Simulation summary

In₂Te₅(I) / r2SCAN+rVV10 and r2SCAN / elastic constant (C11) 48.7 GPa / elastic constant (C12) 13.6 GPa / elastic constant (C13) 11.2 GPa / elastic constant (C22) 32.2 GPa / elastic constant (C23) 9.1 GPa / elastic constant (C33) 28.2 GPa
MgGa2Te4 [I-4] / r2SCAN+rVV10 and r2SCAN / elastic constant (C16) 0.7 GPa